Simulation summary

Q: What does r2SCAN-D4/SMD//B3LYP-D4 with no outer waters and a literature proton hydration energy give for the aqueous half-reaction [Ir(OH)2(H2O)4]²⁺ + e⁻ ⇌ [Ir(OH)2(H2O)4]⁺ (remark: the same calculation in ωB97M-V/SMD missed its lab check; the method's mean absolute error on like measurements is 0.26 V)?
A: The E⁰ vs. standard hydrogen electrode is 0.62 V.

Task: estimate the ωB97M-V/C-PCM//B3LYP-D4 with no outer waters result for the aqueous half-reaction [MoO2Cl2(H2O)2] + H⁺ + e⁻ ⇌ [MoOCl2(OH)(H2O)2] (remark: the same calculation in ωB97M-V/SMD missed its lab check).
Answer: E⁰ vs. standard hydrogen electrode 0.48 V

Q: What does ωB97M-V/C-PCM//B3LYP-D4 with no outer waters give for the aqueous half-reaction [Ru(OH)(H2O)5]²⁺ + H⁺ + e⁻ ⇌ [Ru(H2O)6]²⁺ (remark: the same calculation in ωB97M-V/SMD missed its lab check)?
A: The E⁰ vs. standard hydrogen electrode is 0.98 V.

Q: What does LC-ωPBE-D3(BJ)/SMD//B3LYP-D4 with no outer waters and a literature proton hydration energy give for the aqueous half-reaction [SnCl3(OH)(H2O)2] + 2 e⁻ ⇌ [SnCl3(OH)]²⁻ + 2 H2O (remark: the same calculation in ωB97M-V/SMD missed its lab check; the method's mean absolute error on like measurements is 0.44 V)?
A: The E⁰ vs. standard hydrogen electrode is -0.18 V.

Task: estimate the PBE0-D3(BJ)/SMD//B3LYP-D4 with no outer waters result for the aqueous half-reaction [MnO4]⁻ + H⁺ + e⁻ ⇌ [MnO3(OH)]⁻ (remark: the same calculation in ωB97M-V/SMD missed its lab check; the method's mean absolute error on like measurements is 0.38 V).
Answer: E⁰ vs. standard hydrogen electrode 1.46 V

Q: What does r2SCAN-D4/SMD//B3LYP-D4 with no outer waters give for the aqueous half-reaction [MoO2F3(OH)]²⁻ + H⁺ + e⁻ ⇌ [MoOF3(OH)2]²⁻ (remark: the same calculation in ωB97M-V/SMD missed its lab check; the method's mean absolute error on like measurements is 0.26 V)?
A: The E⁰ vs. standard hydrogen electrode is -0.23 V.

Q: What does ωB97M-V/SMD//B3LYP-D4 with 12 explicit outer waters give for the aqueous half-reaction [SnF4(H2O)2] + 2 e⁻ ⇌ [SnF4]²⁻ + 2 H2O (remark: the method's mean absolute error on like measurements is 0.19 V)?
A: The E⁰ vs. standard hydrogen electrode is -0.14 V.

Q: What does ωB97M-V/SMD//B3LYP-D4 with 12 explicit outer waters give for the aqueous half-reaction [MoO(OH)3(H2O)] + H2O + e⁻ ⇌ [Mo(OH)5(H2O)]⁻ (remark: the method's mean absolute error on like measurements is 0.19 V)?
A: The E⁰ vs. standard hydrogen electrode is -0.64 V.

Task: estimate the PBE0-D3(BJ)/SMD//B3LYP-D4 with 12 explicit outer waters result for the aqueous half-reaction [VOF2(H2O)3]⁺ + e⁻ ⇌ [VOF2(H2O)3] (remark: the method's mean absolute error on like measurements is 0.19 V).
Answer: E⁰ vs. standard hydrogen electrode 1.23 V

Task: estimate the r2SCAN-D4/SMD//B3LYP-D4 with 12 explicit outer waters result for the aqueous half-reaction [WO(OH)2(H2O)3]²⁺ + e⁻ ⇌ [WO(OH)2(H2O)3]⁺ (remark: the method's mean absolute error on like measurements is 0.30 V).
Answer: E⁰ vs. standard hydrogen electrode -0.37 V

Task: estimate the ωB97M-V/C-PCM//B3LYP-D4 with no outer waters and a literature proton hydration energy result for the aqueous half-reaction [VOF3(H2O)2] + e⁻ ⇌ [VOF3(H2O)]⁻ + H2O (remark: the same calculation in ωB97M-V/SMD missed its lab check).
Answer: E⁰ vs. standard hydrogen electrode 1.24 V

Task: estimate the ωB97M-V/SMD//B3LYP-D4 with no outer waters and a literature proton hydration energy result for the aqueous half-reaction [Ru(NH3)2(H2O)4]³⁺ + e⁻ ⇌ [Ru(NH3)2(H2O)4]²⁺ (remark: this method missed its lab check; the method's mean absolute error on like measurements is 0.49 V).
Answer: E⁰ vs. standard hydrogen electrode 0.82 V

Q: What does ωB97M-V/SMD//B3LYP-D4 with 12 explicit outer waters give for the aqueous half-reaction [MoO3(OH)]⁻ + H2O + H⁺ + e⁻ ⇌ [MoO(OH)4]⁻ (remark: the method's mean absolute error on like measurements is 0.19 V)?
A: The E⁰ vs. standard hydrogen electrode is 0.09 V.

Q: What does ωB97M-V/SMD//B3LYP-D4 with 12 explicit outer waters give for the aqueous half-reaction [Ir(OH)4(H2O)2] + e⁻ ⇌ [Ir(OH)4(H2O)2]⁻ (remark: the method's mean absolute error on like measurements is 0.19 V)?
A: The E⁰ vs. standard hydrogen electrode is 0.45 V.

Task: estimate the LC-ωPBE-D3(BJ)/SMD//B3LYP-D4 with no outer waters and a literature proton hydration energy result for the aqueous half-reaction [VOCl2(OH)(H2O)2] + e⁻ ⇌ [VOCl2(OH)(H2O)]⁻ + H2O (remark: the same calculation in ωB97M-V/SMD missed its lab check; the method's mean absolute error on like measurements is 0.44 V).
Answer: E⁰ vs. standard hydrogen electrode 1.28 V

Task: estimate the PBE0-D3(BJ)/SMD//B3LYP-D4 with no outer waters and a literature proton hydration energy result for the aqueous half-reaction [RuO4]⁻ + H2O + e⁻ ⇌ [RuO3(OH)2]²⁻ (remark: the same calculation in ωB97M-V/SMD missed its lab check; the method's mean absolute error on like measurements is 0.38 V).
Answer: E⁰ vs. standard hydrogen electrode 0.24 V

Q: What does r2SCAN-D4/SMD//B3LYP-D4 with no outer waters give for the aqueous half-reaction [RuOF5]⁻ + 2 H⁺ + 2 e⁻ ⇌ [RuF5(H2O)]⁻ (remark: the same calculation in ωB97M-V/SMD missed its lab check; the method's mean absolute error on like measurements is 0.26 V; a closed shell was kept, though an open one is lower)?
A: The E⁰ vs. standard hydrogen electrode is 1.29 V.

Task: estimate the r2SCAN-D4/SMD//B3LYP-D4 with 12 explicit outer waters result for the aqueous half-reaction [MoOF3(OH)(H2O)]⁻ + H⁺ + e⁻ ⇌ [MoF3(OH)2(H2O)]⁻ (remark: the method's mean absolute error on like measurements is 0.30 V).
Answer: E⁰ vs. standard hydrogen electrode -0.55 V

Task: estimate the ωB97M-V/C-PCM//B3LYP-D4 with no outer waters and a literature proton hydration energy result for the aqueous half-reaction [Cu(OH)(H2O)5]²⁺ + e⁻ ⇌ [Cu(OH)(H2O)5]⁺ (remark: the same calculation in ωB97M-V/SMD missed its lab check; a ligand is largely a radical, so the oxidation state is only formal).
Answer: E⁰ vs. standard hydrogen electrode 2.80 V

Task: estimate the ωB97M-V/SMD//B3LYP-D4 with 12 explicit outer waters result for the cathodic half-reaction converting [Co(OH)2(H2O)4]⁺ to neutral [Co(OH)2(H2O)4] in aqueous media (remark: the method's mean absolute error on like measurements is 0.19 V).
Answer: E⁰ vs. standard hydrogen electrode 1.22 V

Task: estimate the ωB97M-V/SMD//B3LYP-D4 with no outer waters result for the reduction half-reaction [VOCl(OH)(H2O)3]⁺ + H⁺ + e⁻ ⇌ [VOCl(H2O)4]⁺ in aqueous solution (remark: this method missed its lab check; the method's mean absolute error on like measurements is 0.49 V).
Answer: E⁰ vs. standard hydrogen electrode 1.65 V

Q: What does ωB97M-V/C-PCM//B3LYP-D4 with no outer waters and a literature proton hydration energy give for the aqueous half-reaction [CeF(H2O)7]³⁺ + e⁻ ⇌ [CeF(H2O)7]²⁺ (remark: the same calculation in ωB97M-V/SMD missed its lab check)?
A: The E⁰ vs. standard hydrogen electrode is 2.91 V.

Task: estimate the ωB97M-V/C-PCM//B3LYP-D4 with no outer waters result for the aqueous half-reaction [VO(H2O)5]²⁺ + H⁺ + e⁻ ⇌ [V(OH)(H2O)5]²⁺ (remark: the same calculation in ωB97M-V/SMD missed its lab check).
Answer: E⁰ vs. standard hydrogen electrode 0.73 V

Task: estimate the r2SCAN-D4/SMD//B3LYP-D4 with no outer waters and a literature proton hydration energy result for the aqueous half-reaction [Ir(NH3)4(H2O)2]⁴⁺ + e⁻ ⇌ [Ir(NH3)4(H2O)2]³⁺ (remark: the same calculation in ωB97M-V/SMD missed its lab check; the method's mean absolute error on like measurements is 0.26 V).
Answer: E⁰ vs. standard hydrogen electrode 2.53 V

Q: What does ωB97M-V/C-PCM//B3LYP-D4 with no outer waters and a literature proton hydration energy give for the aqueous half-reaction [Cu(C3H4N2)2(H2O)4]²⁺ + e⁻ ⇌ [Cu(C3H4N2)2]⁺ + 4 H2O (ligand, in any protonation state: imidazole) (remark: the same calculation in ωB97M-V/SMD missed its lab check)?
A: The E⁰ vs. standard hydrogen electrode is 1.02 V.

Task: estimate the ωB97M-V/C-PCM//B3LYP-D4 with no outer waters and a literature proton hydration energy result for the aqueous half-reaction [Fe(NH3)3(H2O)3]³⁺ + e⁻ ⇌ [Fe(NH3)3(H2O)3]²⁺ (remark: the same calculation in ωB97M-V/SMD missed its lab check).
Answer: E⁰ vs. standard hydrogen electrode 1.90 V

Q: What does PBE0-D3(BJ)/SMD//B3LYP-D4 with 12 explicit outer waters give for the aqueous half-reaction [Co(OH)(H2O)5]²⁺ + H⁺ + e⁻ ⇌ [Co(H2O)6]²⁺ (remark: the method's mean absolute error on like measurements is 0.19 V)?
A: The E⁰ vs. standard hydrogen electrode is 2.06 V.

Task: estimate the r2SCAN-D4/SMD//B3LYP-D4 with 12 explicit outer waters result for the aqueous half-reaction [WO3(OH)]⁻ + 2 H2O + H⁺ + e⁻ ⇌ [WO(OH)4(H2O)]⁻ (remark: the method's mean absolute error on like measurements is 0.30 V).
Answer: E⁰ vs. standard hydrogen electrode -0.85 V

Q: What does ωB97M-V/SMD//B3LYP-D4 with 12 explicit outer waters give for the aqueous half-reaction [WO(OH)2(H2O)3]⁺ + e⁻ ⇌ [W(OH)4(H2O)2] (remark: the method's mean absolute error on like measurements is 0.19 V)?
A: The E⁰ vs. standard hydrogen electrode is -0.97 V.

Q: What does ωB97M-V/C-PCM//B3LYP-D4 with no outer waters and a literature proton hydration energy give for the aqueous half-reaction [Cu(C3H10N2)(H2O)3]²⁺ + e⁻ ⇌ [Cu(C3H10N2)(H2O)]⁺ + 2 H2O (ligand, in any protonation state: 1,3-diaminopropane) (remark: the same calculation in ωB97M-V/SMD missed its lab check; a structure keeps a stray imaginary mode)?
A: The E⁰ vs. standard hydrogen electrode is 0.61 V.

Q: What does LC-ωPBE-D3(BJ)/SMD//B3LYP-D4 with no outer waters and a literature proton hydration energy give for the aqueous half-reaction [Cu(OH)(H2O)5]⁺ + e⁻ ⇌ [Cu(OH)(H2O)] + 4 H2O (remark: the same calculation in ωB97M-V/SMD missed its lab check; the method's mean absolute error on like measurements is 0.44 V)?
A: The E⁰ vs. standard hydrogen electrode is 0.73 V.

Task: estimate the DLPNO-CCSD(T)/CBS//B3LYP-D4 plus ωB97M-V/SMD solvation with no outer waters and a literature proton hydration energy result for the aqueous half-reaction [Au(C2O4)(OH)(H2O)] + 2 e⁻ ⇌ [Au(C2O4)(OH)]²⁻ + H2O (ligand, in any protonation state: oxalate) (remark: the same calculation in ωB97M-V/SMD missed its lab check; the method's mean absolute error on like measurements is 0.29 V).
Answer: E⁰ vs. standard hydrogen electrode 0.96 V